Calculated properties

KHClI (space group Pm) was studied in PBEsol, where its GH equals 2.68 GPa, its E_Hill equals 7.03 GPa, its Poisson's ratio from the Hill-averaged bulk and shear moduli equals 0.310, its longitudinal acoustic velocity (polycrystalline average) equals 2.042 km s⁻¹ and its shear sound speed (polycrystalline) equals 1.071 km s⁻¹.
LiBaSrO6I (space group R3) was studied in MACE-MPA-0 (machine-learned potential) (remark: without LO-TO splitting), where its highest-frequency Γ mode without LO–TO splitting equals 664 cm-1.
RbCsSc2Se4 (space group P-6m2) (on the lattice of RbCsSc2S4) was studied in evGW@r2SCAN, where its calculated smallest valence-to-conduction band gap at the same k-point equals 4.021 eV.
SrAu2AgAl2 (space group P-3m1) was studied in SevenNet-l3i5 (machine-learned potential) (remark: without LO-TO splitting), where its highest-frequency Γ mode without LO–TO splitting equals 218 cm-1.
YCu4Zn2 (space group I4/mmm) was studied in r2SCAN+rVV10, where its calculated electronic band gap equals 0.0 eV.
ZrMoN (space group P31m) was studied in PET-OMat-S (machine-learned potential), where its E_form equals -0.8 eV per atom.
Hf2GaN (space group Cm) was studied in GAM, where its calculated electronic band gap equals 0.0 eV.
Within r2SCAN, Cs2KH6N3 (space group Cm) is found to have an E_form of -0.4 eV per atom.
zinc orthosilicate-III (+1.5% shear, axes [001] and [010]) was studied in PET-OMat-S+D3(BJ) (machine-learned potential), where its E_strained − E_unstrained equals 0.328 meV atom⁻¹ and its shearing stress (τ) equals 0.549 GPa.
Within r2SCAN, Ni5PTe2 (space group I4/mmm) (same cell size and shape as Ni5AsTe2) is found to have a calculated electronic band gap of 0.0 eV.
Cu2Al7 (space group P-31m) (same cell size and shape as Ag2Al7) was studied in HSE06, where its calculated electronic band gap equals 0.0 eV.
Y2AuAg (space group Fm-3m) was studied in HSE06, where its E_form equals -0.6 eV per atom.
Within r2SCAN, Ga2Al3PN4 (space group R3m) is found to have an average volume per atom of 12 Å³ per atom.
Within PET-MAD-S 1.6 (machine-learned potential), TiV2Ru (space group F-43m) is found to have a lowest zone-center optical phonon frequency (negative if imaginary) of 214.5 cm-1.
Within HSE06, PtSi4C4Sn (space group P3m1) ((11-20) biaxial strain, ε = +1%) is found to have an average DOS within approximately ±0.2 eV of the Fermi level of 0.132 states/eV per atom, an E_strained − E_unstrained of 3.304 meV atom⁻¹ and a mean in-plane stress σ∥ (positive = tensile) of 3.888 GPa.
Ga2AsN (space group Cm) was studied in rev-vdW-DF2, where its formation energy referenced to the P63mc phases of GaN and GaAs equals 179.8 meV atom⁻¹.
BVO4 (space group I-4) was studied in PBEsol, where its calculated electronic band gap equals 2.9 eV.
Within PBE0, RbGaH4 (space group F-43m) ((111) biaxial strain, ε = +0.5%) is found to have a calculated electronic band gap of 6.6 eV.
Within r2SCAN, Sb4AlN5 (space group I-4m2) (remark: doubtful: two programs disagree under PBEsol) is found to have an E_form of 0.4 eV per atom.
Ag2AlBSe4 (space group I-4) was studied in PET-OMAD-S (machine-learned potential), where its compression modulus equals 69 GPa.
ZrTiPt (space group P4/nmm) was studied in EAM (force field), where its lowest zone-center optical phonon frequency (negative if imaginary) equals 66.93 cm-1.
Within TASK, GeSi11 (space group P-4m2) is found to have a hole effective mass mh* harmonically averaged over directions of 0.202 mₑ.
MgZnTl2F6 (space group Fm-3m) was studied in N12 (remark: doubtful: it includes the strain energy of another functional's geometry), where its formation energy referenced to the Pm-3m phases of MgTlF3 and ZnTlF3 equals 0.315 meV atom⁻¹.
CdHg4SeTe4 (space group R3m) was studied in GAM, where its E_form equals -0.1 eV per atom.
Within r2SCAN, Pt3Ag2Cu (space group P-3m1) is found to have an intrinsic resistivity at 300 K of 4 μΩ-cm.
MgZnSn2As4 (space group I-4) was studied in WC, where its E_form equals -0.2 eV per atom.
Within PET-OMAD-S (machine-learned potential), KCu3S2 (space group P-3m1) is found to have a lowest zone-center optical phonon frequency (negative if imaginary) of 52.99 cm-1, a direction-averaged lattice contribution to the thermal conductivity at 300 K of 0.895 W m⁻¹ K⁻¹, a lattice thermal conductivity perpendicular to the c axis at 300 K of 1.154 W m⁻¹ K⁻¹, a κL along the c axis at 300 K of 0.377 W m⁻¹ K⁻¹ and a mean κ_lat of the monoisotopic crystal at T = 300 K of 0.898 W m⁻¹ K⁻¹.
Within BEEF-vdW, RbKAuAs (space group P2_1/m) is found to have an average volume per atom of 34 Å³ per atom.
disodium carbonate (Na2CO3) (space group P6_3/mcm) was studied in DD-PBE0, where its calculated smallest valence-to-conduction band gap at the same k-point equals 9.535 eV.
Within HSE06, Mg2AuAg (space group Fm-3m) (starting from the Fm-3m structure) (remark: doubtful: it includes the strain energy of another functional's geometry) is found to have an E_form of -0.4 eV per atom.
Within PBEsol, WTiGe2 (space group P-6m2) (remark: without LO-TO splitting) is found to have a highest-frequency Γ mode without LO–TO splitting of 318 cm-1.
ZrNi4Au (space group F-43m) was studied in HISS, where its average volume per atom equals 13 Å³ per atom.